r²SCAN gives the recoil ejection of SiF from the surface of p(2×2)-reconstructed Si(100) slab (initially adsorbate-free, tilted dimers) with HF added at an areal density of 0.8 nm⁻² (1.18 nm² cell, 0 K, initial velocity along the outward normal given to the whole SiF unit, which is anchored by 3 Si-Si bonds and whose Si sits 1.49 Å below the top atom) (remark: this method missed its lab check on differences between elements' cohesive energies) a ΔE for removal of neutral SiF to infinity (all atoms frozen) of 6.20 eV.